DFT results

We ran DD-PBE0 on HSE06 geometries on an Ir_C center in C in Fd-3m, no. 227 (charge 0, spin 1/2, about C3v symmetry, nucleus: C with 4 C at 1.54 to 1.56 Å, 3.08 Å from the atom with the most spin, mean of 3 alike) and found that its A_iso(¹³C) is 8.42 MHz, its axial component b of the carbon-13 hyperfine tensor (A∥ = a + 2b) is 0.61 MHz and its Voronoi spin population of the atom is 0.005 electrons. When the F_C-Al_Si associate in 4H-CSi (4H polytype, charge +1, spin 1/2, on the hexagonal site of Si and the quasi-cubic site of C, about Cs symmetry, nucleus: C with 4 Si at 1.83 to 1.90 Å, 1.83 Å from the atom with the most spin, mean of 2 alike) is calculated with DD-PBE0 on HSE06 geometries (remark: this charge is never the stable one), the A_iso(¹³C) is 6.19 MHz, the axial component b of the carbon-13 hyperfine tensor (A∥ = a + 2b) is 2.56 MHz and the Voronoi spin population of the atom is 0.028 electrons.